{"compound": "a bilayer of ZrSSe (Se-Zr-S from the bottom) on ZrSSe (S-Zr-Se from the bottom) with its upper layer shifted 5/12 of the cell's long diagonal from AbC CbA stacking", "system": "sites lettered from the bottom, anions in capitals, AbC AcB is at 1/3", "method": "r2SCAN+rVV10", "remark": "not checked against measurements", "energy difference relative to the AbC AcB stacking configuration [meV per unit cell]": 7.49, "vertical separation between the closest atomic planes of neighboring layers [Å]": 3.219, "out-of-plane potential difference (top minus bottom, in vacuum) [mV]": 48.0}
{"compound": "SnSSe/SnS2 stack with the upper layer slid 5/6 of the long diagonal away from AbC CbA stacking, SnSSe uppermost in S-Sn-Se order from the bottom", "system": "sites lettered from the bottom, anions upper-case, strained to a shared lattice, AbC AcB at 1/3", "method": "r2SCAN+rVV10", "remark": "not checked against measurements", "energy difference relative to the AbC AcB stacking configuration [meV per unit cell]": 49.22, "vertical separation between the closest atomic planes of neighboring layers [Å]": 3.478, "out-of-plane potential difference (top minus bottom, in vacuum) [mV]": 299.3}
{"compound": "a bilayer of PtSSe (S-Pt-Se from the bottom) on PtS2 midway between AbC AcB and AbC BaC stacking", "system": "sites lettered from the bottom, anions in capitals, strained to a common lattice", "method": "LDA", "remark": "not checked against measurements", "energy difference relative to the AbC AcB stacking configuration [meV per unit cell]": 33.68, "vertical separation between the closest atomic planes of neighboring layers [Å]": 2.728, "out-of-plane potential difference (top minus bottom, in vacuum) [mV]": 652.4}
{"compound": "antiparallel CaI2 bilayer at the midpoint of the sliding path from AbC AcB to AbC BaC", "system": "stacking sequence read from the bottom up, capital letters denote anions", "method": "r2SCAN+rVV10", "remark": "not checked against measurements", "energy difference relative to the AbC AcB stacking configuration [meV per unit cell]": 15.79, "vertical separation between the closest atomic planes of neighboring layers [Å]": 3.625}